Calculated properties

Compound, Symmetry, Case, Method, Result
Al2GaInP4, P3m1, ε_biax = +3% in the (0001) plane, r²SCAN, theoretical band gap E_g 1.20 eV
In2BrI, Cm, -, LDA, average volume per atom 31.0 Å^3/atom
Sn2PbBaO6, Amm2, -, r²SCAN, average volume per atom 14.0 Å^3/atom
wurtzite zinc oxide, -, +0.8% uniaxial strain parallel to [1-100], PBE, strain energy E_s 0.308 meV per atom; stress along the uniaxial loading direction (positive for tension) 0.950 GPa
MgKAs, P4/nmm, ε_biax = -3% in the (100) plane, PBE, average volume per atom 26.2 Å^3/atom
GeSe (germanium selenide), -, "sheet, ε_biax = +0.5% in plane", PBE+D3, theoretical band gap E_g 2.31 eV
zinc-blende aluminum phosphide, -, "uniaxial ε_[110] = -4.5%, ε_⊥ = 0", PBEsol, avg. NN distance r_NN 2.323 angstrom; distance from aluminum to the closest atom in its first coordination shell 2.323 angstrom; largest Al–ligand distance in the first coordination shell 2.344 angstrom
PtPdSe3S, P21, +1.5% uniaxial strain along [010], rev-vdW-DF2, a-axis length 5.811 angstrom; lattice parameter b 5.762 angstrom; c 7.799 angstrom; density 7.256 g/cm3; avg. NN distance r_NN 2.381 angstrom; distance from palladium to the closest atom in its first coordination shell 2.440 angstrom